DFT results

Sc2MgO4 (Fd-3m) | HSE06 | calculated VBM–CBM gap 5.7 eV
HfO3TeZr (#25), 2D sheet, 1 monolayer | PBE+D3(BJ) (remark: doubtful) | CBM depth below vacuum 4.1 eV
vacancy-ordered double perovskite Rb2PdCl6 (Fm-3m), (111) surface, 17.1 Å film | HSEsol | CBM depth below vacuum 5.3 eV
η-AuSn4(001) surface (#68), thickness t = 6.7 Å | SevenNet-l3i5 (machine-learned potential) | surface energy per unit area 0.3 J m-2